## Sn₂Ca₄N (I4₁/amd), N-site C, 1 in 4
DFT-HSE06 results
near-Fermi-level density of states (DOS, window half-width ≈ 0.4 eV): 0.368 states/eV per atom

## PdCs₂Te₂ (C2/m)
PET-OMAD-S (machine-learned potential) results
atomic volume: 37.1 Å³/atom

## Al₃In₄As₆Sb (Cm), neutral As monovacancy (site 2 of 6), 42-atom cell, from the pure elements
r2SCAN+rVV10 results
remark: doubtful: it includes the strain energy of another functional's geometry
energy of formation: 3.06 eV

## BiTi₃ (1 0 0) surface (I4/mcm), 10.7 Å film
DFT-HSE06 results
remark: doubtful: it includes the strain energy of another functional's geometry
surface energy σ: 1.22 J/m2

## CuAlTeS (P-4)
DFT-PBEsol results
atomic volume: 22.2 Å³/atom

## AuBa₂Sb (P4/mmm), neutral Au monovacancy, 32-atom cell, from the pure elements
DFT-PBEsol results
energy of formation: 0.58 eV

## Ga₂PdRu (Fm-3m), neutral Pd-on-Ga antisite, 32-atom cell
DFT-r2SCAN results
near-Fermi-level density of states (DOS, window half-width ≈ 0.4 eV): 0.357 states/eV per atom

## ordered Ba₀.₅Sr₀.₅CaZnN₂ (Amm2)
DFT-PBEsol results
orientationally averaged effective hole mass (harmonic average): 0.679 m0
G_VRH: 30.53 GPa
Young's modulus (Voigt–Reuss–Hill average): 79.95 GPa
max. Γ phonon freq. (computed cell): 689.7 1/cm
mixing energy relative to SrCaZnN₂ and BaCaZnN₂ in the I4mm structure: 11.88 meV/atom
Poisson's ratio (Voigt–Reuss–Hill average): 0.309

## Cu₂TeBr₆ (R-3)
rVV10 results
C33: 25.91 GPa
C44: 5.28 GPa
Poisson's ratio (Voigt–Reuss–Hill average): 0.326

## Ni₈Nb (1 0 0) surface (I4/mmm), 3.7 Å film
DFT-PBEsol results
WF: 4.77 eV

## CuAg3 (P63/mmc)
SevenNet-0 (machine-learned potential) results
atomic volume: 16.5 Å³/atom

## Sb2Se2Te (R-3m), Ta substituting for Sb, 1 in 14
r2SCAN+rVV10 results
a-axis lattice constant: 4.146 Å
unit-cell edge length c: 29.14 Å
average distance from the dopant site to its 6 nearest neighbors: 2.715 Å
relative change in mean atomic volume: -0.684 %

## FeMnSc₂CGe₂ (0 1 0) surface (Cm), 9.2 Å film
DFT-PBEsol results
WF: 4.24 eV

## PtCo₂W (1 0 0) surface (I-4m2), 3.7 Å film
DFT-PBEsol results
near-Fermi-level density of states (DOS, window half-width ≈ 0.2 eV): 1.273 states/eV per atom
spin polarization near EF: -48.19 %
maximum site-projected spin moment: 1.327 Bohr magnetons

## TiTaCr4 (F-43m), Mn substituting for Ti, 1 in 4
TM results
near-Fermi-level density of states (DOS, window half-width ≈ 0.4 eV): 0.751 states/eV per atom
spin polarization near EF: 14.70 %
total magnetic moment per cell: 4.107 Bohr magnetons
maximum site-projected spin moment: 3.076 Bohr magnetons

## Sc₄AsTe₃ (1 0 0) surface (I4/mmm), 11.4 Å film
DFT-PBEsol results
surface energy σ: 0.41 J/m2